At the HSE06 level, Fe<sub>6</sub>TlGe (P4/mmm, #123) shows an average volume per atom of 14 Å³/atom.

At the LDA level, MoAs (P-6m2, #187) shows an electronic DOS in a window of about ±0.4 eV centered on the Fermi energy of 0.465 states/eV per atom.

At the r²SCAN+rVV10 level, Hf<sub>2</sub>Pt<sub>2</sub>Se<sub>7</sub>Te (P3m1, #156) (pressure: 2 GPa) shows a computed band gap of 0.0 eV.

At the MACE-MPA-0 (machine-learned potential) level, SrCa<sub>3</sub>Ge<sub>2</sub>O<sub>8</sub> (Pm, #6) shows an average volume per atom of 13 Å³/atom.

At the evGW@r²SCAN level, GaAl<sub>5</sub>P<sub>6</sub> (P-4m2, #115) (pressure: 4 GPa) shows a computed band gap of 2.4 eV.

At the PBEsol level, WRuIr2 (I4/mmm) shows an orientationally averaged ρλ figure of merit of 8.165 10⁻¹⁶ Ω m², a bulk resistivity × MFP, basal plane of 9.199 10⁻¹⁶ Ω m², an out-of-plane (c-axis) ρλ product of 6.665 10⁻¹⁶ Ω m², a VRH Poisson's ratio of 0.247, a polycrystalline longitudinal sound velocity of 5.851 km s⁻¹ and a S-wave velocity of the polycrystalline material of 3.393 km s⁻¹.

At the r²SCAN+D3(BJ) level, laitakarite (Bi<sub>4</sub>Se<sub>3</sub>) (R-3m, #166) shows a lattice constant a of 4.268 Å, a c lattice constant of 40.78 Å, a ρ of 8.306 g/cm³, an average nearest-neighbour interatomic distance of 2.946 Å, a minimum first-shell coordination distance d<sub>min</sub> of Se of 2.884 Å and a d<sub>max</sub> from Se to its first coordination shell of 3.084 Å. In the lab, it shows a = 4.27, c = 39.97 Å (laitakarite type).

At the r2SCAN level, CaFeRuGe<sub>2</sub> (I-4m2, #119) shows a ρ of 6.530 g/cm³, an average nearest-neighbour interatomic distance of 2.581 Å, a lattice constant a of 3.989 Å, a c lattice constant of 10.94 Å and an average Fe-site bond length (4 nearest neighbors) of 2.448 Å.

According to PBEsol, RbMgTlF<sub>4</sub> (I4mm, #107) ((001) plane strained biaxially by +1.2%) (remark: without LO-TO splitting) has a highest Γ-point phonon frequency of 437 cm⁻¹.

At the r²SCAN+SOC level, TiAs (P-6m2) shows an electronic DOS in a window of about ±0.2 eV centered on the Fermi energy of 0.326 states/eV per atom, a largest local magnetic moment (spin contribution) of 0.654 μB and a max. abs. orbital moment on a single atom of 0.018 μB.

At the r2SCAN level, Pd<sub>2</sub>CuZn (C2/m, #12) shows an electronic DOS in a window of about ±0.2 eV centered on the Fermi energy of 0.387 states/eV per atom and an average Fermi velocity of 7.432 10⁵ m/s.

At the MACE-MPA-0 (machine-learned potential) level, InGaBi<sub>2</sub>O<sub>8</sub> (P-1, #2) shows an average volume per atom of 13 Å³/atom.